SiO2 (amorphous, free surface OH: 1.4 nm⁻²), etch step (*O)SiF3 + H2O(g) → *OH + SiF3(OH)(g) (H2O breaking the last Si-O back bond; once the site has reacted with 2 HF), at the Si that starts bonded to F at 1.56, F at 1.57, F at 1.58 and O at 1.59 Å, whose 1.59 Å bond breaks, 1.45 nm² cell by transition-state theory on RPBE//r2SCAN+rVV10 (remark: r2SCAN+rVV10 missed its lab check on barriers; a higher saddle may lie on the way; one patch of a glass that a learned potential made; one site of one small amorphous model; the surface is metastable, as it has a lower form) => log10 of the reaction rate per free site in s⁻¹ from the gas phase at 1 Torr and 25 °C -16.6, log10 of the reaction rate per free site in s⁻¹ from the gas phase at 1 Torr and 250 °C -8.9, log10 of the reaction rate per free site in s⁻¹ from the gas phase at 1 Torr and 600 °C -4.7